Compound & Space group & Case & Method & CBM depth below vacuum [eV] \\
\hline
CaAuSb & P6_3mc & (10-10) surface plane, 4.0 Å thick & hybrid DFT (HSE06) & 3.27 \\
Cs2CdGeTe4 & I-42m & (100) surface, 13.5 Å film & r2SCAN+D3(BJ) & 3.96 \\
YClBr2 & C2/m & 2D sheet, thickness of 2 layers & HISS & 3.02 \\
ordered In0.5Al0.5As0.25Sb0.75 & P1 & (010) surface plane, 8.8 Å thick & DFT (r2SCAN) & 3.89 \\
AgZn2GaS4 & - & (100) thin film, ~11 Å slab cut parallel to the {110} planes of the tetragonal parent structure & DFT (r2SCAN) & 4.56 \\
SiS2 & - & (010) thin film, ≈12 Å thick, S → Te substitution at the outermost S sites & HISS & 3.75 \\
SrHSBr & P63mc & (11-20) surface, 4.7 Å film & DFT (r2SCAN) & 2.23 \\
CsKNa2Te2 & P-3m1 & (10-10) surface, 9.3 Å film & AM05 & 1.92 \\